Computed values

| Compound | Symmetry | System | Functional | Result |
|---|---|---|---|---|
| CaF2-type cobalt disilicide | - | +2% uniaxial strain along [110], other dimensions held | PBEsol | ⟨dNN⟩ 2.308 Å; shortest Si–neighbor distance in the first coordination shell 2.308 Å; longest center-to-vertex distance in the Si coordination polyhedron 2.323 Å |
| As4 Br1 K1 O6 | P6/mmm, hexagonal | on the lattice of KAs4O6Cl | r2SCAN | ⟨dNN⟩ 2.060 Å; average of the 24 shortest interatomic distances from the Br site 3.714 Å |
| Al2 In1 P3 | I-4m2, tetragonal | on the lattice of GaAl2P3 | PBEsol | ⟨dNN⟩ 2.340 Å; average of the 4 shortest interatomic distances from the In site 2.459 Å |
| ordered Mg0.5Hg0.5Se | P-4m2, tetragonal | on the lattice of MgCdSe2 | PBEsol | ⟨dNN⟩ 2.582 Å; average of the 4 shortest interatomic distances from the Hg site 2.648 Å |
| RuCu2Al | Fm-3m | on the lattice of ZrCu2Al | r2SCAN | ⟨dNN⟩ 2.686 Å; average of the 8 shortest interatomic distances from the Ru site 2.686 Å |
| L12 YIn3 | - | on the lattice of YSn3 | PBEsol | ⟨dNN⟩ 3.285 Å; average of the 12 shortest interatomic distances from the In site 3.285 Å |
| rock-salt BaTe | Fm-3m | +2% biaxial strain in the (001) plane, other dimensions held | PBEsol | ⟨dNN⟩ 3.474 Å; shortest Ba–neighbor distance in the first coordination shell 3.474 Å; longest center-to-vertex distance in the Ba coordination polyhedron 3.543 Å |
| ordered In0.5Al0.5N | R-3m, rhombohedral | +2.25% shear strain between [1-100] and [0001] | PBEsol | ⟨dNN⟩ 2.119 Å; shortest N–neighbor distance in the first coordination shell 2.075 Å; longest center-to-vertex distance in the N coordination polyhedron 2.299 Å |
| B2 MgAg | - | on the lattice of MgHg | PBEsol | ⟨dNN⟩ 2.977 Å; average of the 8 shortest interatomic distances from the Ag site 2.977 Å |
| K2NiF6 | Fm-3m | on the lattice of Rb2NiF6 | PBEsol | ⟨dNN⟩ 2.056 Å; average of the 12 shortest interatomic distances from the K site 2.990 Å |
| AgGaS2 | I-42d | on the lattice of AgInS2 | PBEsol | ⟨dNN⟩ 2.437 Å; average of the 4 shortest interatomic distances from the Ga site 2.376 Å |
| germanium carbide | R-3m, rhombohedral | +2.4% uniaxial strain along [0001], other dimensions held | PBEsol | ⟨dNN⟩ 1.788 Å; shortest Ge–neighbor distance in the first coordination shell 2.003 Å; longest center-to-vertex distance in the Ge coordination polyhedron 2.003 Å |
| C3 Nb1 Ta1 V1 | I4mm, tetragonal | on the lattice of TiTaNbC3 | PBEsol | ⟨dNN⟩ 2.137 Å; average of the 6 shortest interatomic distances from the V site 2.188 Å |
| C1 Hf2 Sn1 | P6_3/mmc, hexagonal | on the lattice of Nb2CSn | PBEsol | ⟨dNN⟩ 2.393 Å; average of the 3 shortest interatomic distances from the Hf site 2.219 Å |
| gallium nitride | - | -2.25% biaxial strain in the (0001) plane, other dimensions held | PBEsol | ⟨dNN⟩ 1.914 Å; shortest Ga–neighbor distance in the first coordination shell 1.914 Å; longest center-to-vertex distance in the Ga coordination polyhedron 1.930 Å |
| Ti3AlC | Pm-3m | -2.25% biaxial strain in the (001) plane, other dimensions held | r2SCAN | ⟨dNN⟩ 2.215 Å; shortest Ti–neighbor distance in the first coordination shell 2.037 Å; longest center-to-vertex distance in the Ti coordination polyhedron 2.084 Å |